BEEF-vdW, on RPBE's structures run on (110)-oriented MnPtZn₂ surface (#225), slab: large finished: BEEF-vdW oxygen adsorption energy E_ads = -0.45 eV
BEEF-vdW, on RPBE's structures run on (112̄1)-oriented CrSi2-type Ge₂Ta surface finished: BEEF-vdW oxygen adsorption energy E_ads = -1.22 eV
BEEF-vdW, on RPBE's structures run on (101)-oriented RhSbSc surface (#62), slab: large finished: BEEF-vdW oxygen adsorption energy E_ads = -1.50 eV
BEEF-vdW, on RPBE's structures run on (001)-oriented Fe₅Ni₂ surface (#139) finished: BEEF-vdW oxygen adsorption energy E_ads = 0.21 eV
BEEF-vdW, on RPBE's structures run on MnFeCo2P2 (Pmc21), (102) surface finished: BEEF-vdW oxygen adsorption energy E_ads = -0.47 eV
BEEF-vdW, on RPBE's structures run on (010)-oriented ordered W₀.₅Mo₀.₅ surface (#65) finished: BEEF-vdW oxygen adsorption energy E_ads = -1.88 eV, BEEF-vdW nitrogen adsorption energy E_ads = -1.82 eV, difference in adsorption energies ΔE_ads(N) − ΔE_ads(O) at the BEEF-vdW level = 0.06 eV
BEEF-vdW, on RPBE's structures run on (111)-oriented cubic Laves phase CaIr₂ surface finished: BEEF-vdW oxygen adsorption energy E_ads = -0.84 eV, CO adsorption energy (BEEF-vdW) = -2.59 eV, BEEF-vdW adsorption energy of O relative to that of CO = 1.75 eV
BEEF-vdW, on RPBE's structures run on (001)-oriented B₃BeTa₄ surface (#38), slab: large finished: BEEF-vdW oxygen adsorption energy E_ads = -2.48 eV